Simulation summary

formula  space group  system  theory  remark  surface formation energy [J/m2]
(001) Ir6K3Ge5Si surface  Imm2  -  r²SCAN  -  0.39
(001) Nb4MgNa2O8 surface  P2/m  -  r²SCAN  -  1.07
(100) Ta2Ni2Mg2O9 surface  Pbcn  -  r²SCAN+U  -  1.23
(0001) Al2Zn surface  P-3m1  a different cut  r²SCAN  -  0.90
(11-26) KGe2As3O12 surface  R-3  -  GGA-PBEsol  perhaps lowered by a distortion  0.72
(111) CdCa3F8 surface  Pm-3m  -  r²SCAN  -  0.49
BaGa4O7  P63/m  (10-10) surface  r²SCAN  -  1.13
Ba2CaH6  Fm-3m  (331) surface  r²SCAN  perhaps lowered by a distortion  0.15
Ti7WRu6  R-3  (02-21) surface  r²SCAN  -  3.03
(0001) GdKO2 surface  R-3m  -  r²SCAN+rVV10  -  0.88
(112) Cd2PmF7 surface  I4/m  -  r²SCAN+rVV10  -  0.75
(10-1) AuBi6Ag7Cs14Cl42 surface  P-1  -  r²SCAN  -  0.21
thoreaulite (Ta2SnO6)  -  (100) facet  r²SCAN  -  0.47
(10-12) CoBiTeO6 surface  P-31c  non-spin-polarized  r²SCAN  -  0.99
(001) TcTa2RhBi12O28 surface  P1  -  r²SCAN  may be polar  0.57
(10-10) Mo3HfScC5 surface  P6_3mc  -  r²SCAN  -  2.53